{"formula": "SiO2/Si(001) (model 4)", "case": "Si atom (bonded to 4 O at 1.60 to 1.62 Å; 6.1 Å into the amorphous SiO2 from the interface) in a stack", "xc": "r²SCAN ΔSCF on HSE06 geometries", "remark": "atoms' shifts narrowly missed their lab check; one small model of the interface; the frozen core made Si's shifts 12% too large in test molecules; includes this model's interface dipole", "core-level shift (CLS) of Si 2p from its mean binding energy at interior sites of the silicon layer [eV]": 4.36}
{"formula": "4H-SiC", "sg": "P6_3mc, No. 186", "case": "fluorine substituting for carbon, 4H polytype, charge +3, on the C site with 4 Si at 1.88 to 1.90 Å, atom: Si with 3 C at 1.82 to 1.83 Å and 1 F at 1.88 Å, 1.9 Å from the defect", "xc": "HSE06 ΔSCF on r²SCAN geometries", "remark": "such values missed their lab check; the frozen core may make Si's shifts 10 to 20% too large", "Si 2p core-level shift relative to the same site in the perfect crystal [eV]": 2.31, "Si 2p core-level shift with respect to the site-averaged pristine bulk value [eV]": 2.29}
{"formula": "SiO2 layer on the 4H-SiC(11-20) surface", "case": "Si atom (bonded to 3 O at 1.62 to 1.63 Å and 1 Si at 2.46 Å; 1.3 Å from the defect's centre; 4.5 Å into the amorphous SiO2 from the interface) at an O vacancy (charge 0; 4.0 Å into the amorphous SiO2 from the interface) in a stack", "xc": "r²SCAN ΔSCF on HSE06 geometries", "remark": "atoms' shifts narrowly missed their lab check; one small model of the interface; the frozen core made Si's shifts 12% too large in test molecules; includes this model's interface dipole", "Si 2p CLS vs. the mean BE inside defect-free 4H-SiC [eV]": 1.77}
{"formula": "Si", "case": "native silicon interstitial, charge +2, atom: Si with 10 Si at 2.46 to 2.78 Å, part of the defect", "xc": "PBEsol ΔSCF on r²SCAN geometries", "remark": "such values missed their lab check; one k-point can split like atoms by about 0.3 eV; the frozen core may make Si's shifts 10 to 20% too large", "Si 2p core-level binding energy shift from the defect-free crystal [eV]": 1.77}